{"formula": "unsupported (001) nanosheet comprising 6 cationic layers of orthorhombic Pca21-HfO₂", "case": "polarization axis c, -1.5% applied biaxial strain, adsorbate-free, faces identified by their as-cleaved polarity", "xc": "PBEsol on r²SCAN+rVV10 geometries", "remark": "not checked against measurements", "bulk energy difference ΔE (equally strained parent crystal minus unstrained monoclinic P21/c) [meV per cation]": 84.0}
{"formula": "unsupported (111) nanosheet comprising 5 cationic layers of orthorhombic Pca21-ZrO₂", "case": "polarization axis c, -3% applied biaxial strain, adsorbate-free, faces identified by their as-cleaved polarity", "xc": "r²SCAN+rVV10", "remark": "not checked against measurements", "bulk energy difference ΔE (equally strained parent crystal minus unstrained monoclinic P21/c) [meV per cation]": 114.3}